First-principles data

[r2SCAN] alpha-quartz silicon(IV) oxide in P3221, #154, Cu interstitial next to Zr replacing Si (remark: the host may rearrange around Zr_Si–Cu_i(-1)): E(1-/1+) - E_VBM = 4.64 eV
[r²SCAN+rVV10] zinc fluoborate(110) surface in C2/c, #15, terminated by F over B: scalar surface stress ½ Tr f (positive if tensile) = 0.0 N/m
[r²SCAN with HSE06 band edges] Cd2Si2AsP3 in C2, #5, Cr replacing Cd, Δμ at the growth limit of lowest defect ΔHf: formation energy (EF = Eg/2) = 0.82 eV
[r²SCAN with HSE06 band edges] Ag2Ga2SeS3 in C2, S vacancy, site 4c at 0.25 0.23 0.29, in the growth that favours it most: formation energy at the VBM for charge state +2 = 0.25 eV, formation energy at the VBM for charge state 0 = 1.49 eV, formation energy at the VBM for charge state -1 = 3.12 eV, formation energy at the VBM for charge state -2 = 5.18 eV